When Mg7MnO8 (P4/mmm) (-0.5% uniaxial strain along [110]) is calculated with DFT-PBEsol, the computed electronic band gap is 0.00 eV.